DFT results

With r2SCAN+U, we obtain for CuMoF6 (P-1) an average volume per atom of 12.9 A^3/atom.
Calculations on HfZr3P4 (P3m1) with r2SCAN yield an average volume per atom of 18.5 A^3/atom.
Calculations on Ba2LaTaO6 (Fm-3m) with r2SCAN yield an average volume per atom of 16.4 A^3/atom.
With r2SCAN+rVV10, we obtain for AgHgI2 (P-1) an average volume per atom of 33.8 A^3/atom.